Within r2SCAN, VAu3 (P4/nmm) is found to have an atomic volume of 16.6 A^3/atom.
Within PET-MAD-S 1.6 (machine-learned potential), SrMgGe (Pnma, no. 62) is found to have an atomic volume of 25.7 A^3/atom.